Calculated properties

Crystal	Symmetry	Case	measured	Method	Remark	Result
Li2SiO3	Cmc21	Al substituting for Si, 1 in 6	-	WC	-	cell spin magnetic moment 1 μ_B; maximum local spin moment 0.223 μ_B
Ba1 Cl2 O6	Fdd2, #43	F_O center (site 2 of 3), 1 in 24	-	PBEsol	-	substitutional energy -1.03 eV
Mo2 Ta1 Ti1	Cmcm, #63	-	-	HSE06	-	calculated VBM–CBM gap 0.00 eV
Co1 Ge2 Hf3	Pnma, #62	(001) surface plane, 5.1 Å film	-	HSE06	-	D(E) averaged from about 0.2 eV below to about 0.2 eV above E_F 0.557 states/eV per atom
Mg4CdZn3O8	P3m1	neutral O vacancy (site 2 of 8), 48-atom cell	-	DD-r2SCANH	-	calculated largest E_g near the Fermi energy 3.470 eV; calculated energy of the lowest unoccupied state relative to the highest occupied state 3.470 eV
NaHgPbSb	F-43m	Se substituting for Sb, 1 in 8	-	PET-OMAD-S (machine-learned potential)	-	substitutional energy -0.94 eV
B1 Ga3 In1 P5	R3m, #160	-	-	PBEsol	-	V/N 19.4 Å³/atom
Cd6Zn4Se2TeS7	Pm	-	-	MACE-MPA-0 (machine-learned potential)	-	formation enthalpy -0.62 eV/atom
KRbAg2O4	Amm2	-	-	optPBE-vdW	-	V/N 20.5 Å³/atom
Pb3 Se3 Sn1 Te1	P4mm, #99	(110) surface plane, 15.7 Å film	-	HSE06	-	ionisation energy 4.22 eV
Fe4 Ni7 Pd1	P-1, #2	(001) surface plane, 6.1 Å film	-	PET-OMat-S (machine-learned potential)	-	surface energy 2.16 J m-2
BiGaO3	R-3	-	-	HISS	-	average electron effective mass 0.92 mₑ
Bi2 Cs1 O5 Rb1	P1, #1	-	-	PBEsol+D3(BJ)	doubtful	average electron effective mass 1.44 mₑ
Ca3CuIn3Si2	P31m	neutral Si-on-In antisite, 27-atom cell, from the pure elements	-	PBEsol	-	E_f 0.45 eV
Li4Ti4Pt4AlGa3	I4mm	-	-	r2SCAN	-	V/N 15.1 Å³/atom
Mo4 Se10 Ta1	P1, #1	2D sheet, 2 layers	-	r2SCAN+D3(BJ)	-	cleavage energy E_cl 0.51 J m-2
Cs4 Ir1 O4	C2/m, #12	(010) surface plane, 13.3 Å film	-	SevenNet-0 (machine-learned potential)	-	surface energy 0.39 J m-2
cubic MgZrF₆	-	-	-	r2SCAN	-	a-axis lattice constant 7.980 Å
Cd2 O3 Zn1	Imm2, #44	Ga_Cd center, 1 in 10	-	BEEF-vdW	-	substitutional energy -1.97 eV
La2Cu3Ga	Fmmm	-	-	r2SCAN	-	D(E) averaged from about 0.4 eV below to about 0.4 eV above E_F 0.779 states/eV per atom
Y3RhNi	P21/m	-	-	r2SCAN	-	D(E) averaged from about 0.2 eV below to about 0.2 eV above E_F 0.727 states/eV per atom
Al2 Ca1 Zn4	I4/mmm, #139	-	-	PBEsol	-	formation enthalpy -0.14 eV/atom
Cu1 K1 S1	P6₃/mmc, #194	neutral V_Cu center, 24-atom cell, from the pure elements	-	PBEsol	-	E_f 0.11 eV
Mg1 S2 Se1 Zn2	P3m1, #156	Cl_S center (site 4 of 4), 1 in 16	-	HSE06	-	calculated largest E_g near the Fermi energy 2.633 eV; calculated energy of the lowest unoccupied state relative to the highest occupied state 0.000 eV
Al3 Ir2 La1	Cmcm, #63	(110) surface plane, 18.5 Å film	-	r2SCAN+D3(BJ)-ATM	-	work function Φ 3.32 eV
rock-salt CaO	Fm-3m	Cd substituting for Ca, 1 in 16	undoped CaO (NaCl type, Fm-3m): band gap 7.0 eV (approximate value)	GW (G0W0@PBEsol)	-	calculated largest E_g near the Fermi energy 5.350 eV; calculated energy of the lowest unoccupied state relative to the highest occupied state 5.350 eV
In1 N2 Sc1	P3m1, #156	Ca_Sc center (site 2 of 2), 1 in 8	-	AM05	doubtful: the moment doesn't fit the electron count, so bands are partly filled on this k-mesh	cell spin magnetic moment 0.871 μ_B; maximum local spin moment 0.134 μ_B
Cs1 N4 Rb1 V2	F-43m, #216	-	-	HSE06	-	calculated VBM–CBM gap 1.19 eV
GeO	-	sheet	-	r2SCAN	-	ionisation energy 6.05 eV
Cs2 I5 S1 Ta1	I4mm, #107	Br_S center, 1 in 4	-	rev-vdW-DF2	doubtful: it includes the strain energy of another functional's geometry	substitutional energy -0.07 eV
Hf1 Zn8	I4/mmm, #139	-	-	PBEsol	-	D(E) averaged from about 0.4 eV below to about 0.4 eV above E_F 0.351 states/eV per atom
Al3 Ga2 Pt1 Sc3	P-62m, #189	-	-	rMS-RPBEl	-	D(E) averaged from about 0.4 eV below to about 0.4 eV above E_F 0.275 states/eV per atom